First-principles data

formula, method, remark, result
"Ir/Ir(111), single adatom at a B-type step with alternating Ir and Ge edge atoms", RPBE, "the same calculation in r2SCAN+rVV10 missed its lab check on barriers; the adatom is metastable, as it's lower once it enters or rearranges the surface; the added element's arrangement is assumed", "activation energy for adatom hopping on the upper terrace 0.322 eV; diffusion barrier for hopping along the lower step edge 0.882 eV; step-descent barrier by hopping, from the upper step edge 0.611 eV; Ehrlich–Schwöbel barrier via hopping (saddle-point energy at the step minus that on the terrace) -0.071 eV; energy barrier for an adatom at the upper step edge to descend by exchange with a step-edge atom 0.129 eV; ΔEES for the exchange mechanism, ETS(descent) − ETS(terrace) -0.553 eV"
a single Ru adatom at a B step (with a triangular microfacet) of Rh(111), r2SCAN+rVV10, "this method missed its lab check on barriers; the adatom is metastable, as it's lower once it enters or rearranges the surface; functionals disagree on its spin; the slab's magnetism may be an artefact", activation energy for adatom hopping on the upper terrace 0.191 eV; diffusion barrier for hopping along the lower step edge 0.686 eV; Ehrlich–Schwöbel barrier via hopping (saddle-point energy at the step minus that on the terrace) 0.551 eV
"Cu/Cu(111), single adatom at a B-type step with alternating Cu and Mg edge atoms", PBEsol, "the same calculation in r2SCAN+rVV10 missed its lab check on barriers; the adatom is metastable, as it's lower once it enters or rearranges the surface; the added element's arrangement is assumed", "activation energy for adatom hopping on the upper terrace 0.080 eV; diffusion barrier for hopping along the lower step edge 0.452 eV; step-descent barrier by hopping, from the upper step edge 0.694 eV; Ehrlich–Schwöbel barrier via hopping (saddle-point energy at the step minus that on the terrace) 0.432 eV; energy barrier for an adatom at the upper step edge to descend by exchange with a step-edge atom 0.167 eV; ΔEES for the exchange mechanism, ETS(descent) − ETS(terrace) -0.095 eV"
"a single Mo adatom at a close-packed step, with Sn in every second site of its edge, of Mo(110)", r2SCAN+rVV10, "this method missed its lab check on barriers; the adatom is metastable, as it's lower once it enters or rearranges the surface; the slab's magnetism may be an artefact; the added element's arrangement is assumed", "activation energy for adatom hopping on the upper terrace 0.609 eV; diffusion barrier for hopping along the lower step edge 0.809 eV; step-descent barrier by hopping, from the upper step edge 1.933 eV; Ehrlich–Schwöbel barrier via hopping (saddle-point energy at the step minus that on the terrace) 2.078 eV; energy barrier for an adatom at the upper step edge to descend by exchange with a step-edge atom 0.705 eV; ΔEES for the exchange mechanism, ETS(descent) − ETS(terrace) 0.850 eV"